First-principles data

Within r2SCAN, of the electrons alone, at long wavelengths, Rb2ZrBr2Cl4 (I4/m) is found to have a Δn of 0.049 and an index of refraction (n) of 1.751. Within PBEsol, elpasolite Cs2NaBiBr6 is found to have a magnetic moment of 0.00 μB/atom. Within r2SCAN, niobium diboride (R-3m) is found to have a magnetic moment of 0.00 μB/atom. NaTaO2 (R3m) was studied in r2SCAN, where its atomic volume equals 10.9 Å^3/atom. Within HSE06, Na3SbSeS3 (R3m) is found to have a theoretical E_gap of 2.81 eV. NbO2I (Ama2) was studied in HSE06 with spin-orbit coupling, where its difference between the direct and fundamental band gaps (HSE06+SOC) equals 0.18 eV and its HSE06 band gap reduction due to spin-orbit coupling equals 0.01 eV. Within DD-r2SCANH, Li2CaSiO4 (Cm) is found to have a theoretical E_gap of 9.00 eV. SiI (P6_3/mmc) was studied in r2SCAN, averaged at 300 K, where its average hole effective mass equals 0.93 mₑ. Within r2SCAN, LiSrSb (P6_3/mmc) is found to have an electronic part of the relative permittivity (ε_el) of 8.43. Zr2Rh (I4/mcm) was studied in r2SCAN, where its electron group velocity at the Fermi surface equals 2.65 10⁵ m/s. Within G0W0 with spin-orbit coupling, Mg2ScSbO6 (R3) is found to have a theoretical E_gap of 6.52 eV. Within r2SCAN, PdAu (I4_1/amd) is found to have a theoretical E_gap of 0.00 eV. Within r2SCAN+rVV10, lanthanum oxysulfate (C2/c) is found to have a static dielectric constant ε_0 of 13.8. Within r2SCAN+D4, titanium(IV) oxychloride (Immm) is found to have a mass per unit volume of 2.89 g/cm³ and an energy relative to competing phases of 112 meV per atom. In the lab, TiOCl2 (cubic) shows a density of 2.44 g/cm³ (X-ray diffraction). Within HSE06+D3, Ba2BiInSe5 (Cmc2_1) is found to have a theoretical E_gap of 1.80 eV. As measured, it has a band gap of 1.4 eV. Within Boltzmann transport with scattering in proportion to the density of states (r2SCAN's bands fitted to HSE06's, with spin-orbit coupling), Tl2PbOsO6 (R-3) is found to have a thermoelectric power of the undoped compound at 600 K, with relaxation time inversely proportional to the density of states of 340 μV K⁻¹, a thermopower at 600 K for electron doping of 10²¹ cm⁻³ in the DOS scattering model of -95 μV K⁻¹ and a thermoelectric power for 10²¹ holes/cm³ at 600 K assuming a relaxation time inversely proportional to the density of states of 18 μV K⁻¹.